compound & symmetry & case & method & result \\
\hline
monoclinic HfO2 & P21/c & F on O's site, threefold O site, charge +1 & DFT (r2SCAN) & nearest-neighbor F–O distance 2.47 Å; F–O stretching force constant for the nearest O atom 3.9 eV/Å²; separation of fluorine from its 2nd nearest neighbouring oxygen atom 2.53 Å; radial F–O force constant k$_{r}$ (2nd closest neighbouring O atom) 3.5 eV/Å² \\
wurtzite ZnO & P63mc & interstitial F, charge -1 & DFT-PBEsol & d(F–O) for the 4th–6th nearest O atoms 2.50 Å; F–O stretching force constant for the 4th to 6th nearest O atoms 3.6 eV/Å² \\
beta-Ga$_{2}$O$_{3}$ & #12 & point defect F$_\text{i}$, charge -1 & DFT-PBEsol & d(F–O) for the 4th–5th nearest O atoms 2.42 Å; F–O stretching force constant for the 4th to 5th nearest O atoms 4.4 eV/Å²; d(F–O) for the 6th nearest O atom 2.47 Å; F–O stretching force constant for the 6th nearest O atom 4.2 eV/Å² \\